{"formula": "HfSSe", "sg": "#164", "case": "2D sheet, N = 3 layers", "xc": "LDA", "remark": "doubtful", "valence band maximum below the vacuum level [eV]": 5.75}
{"formula": "CaF2-type PtGa2", "case": "neutral Ga vacancy (V_Ga), 24 atoms per supercell", "xc": "r2SCAN", "mean radial shift ⟨Δr⟩ of the defect's first neighbours (negative if inward) [Å]": 0.061, "largest atomic shift in the host crystal [Å]": 0.065}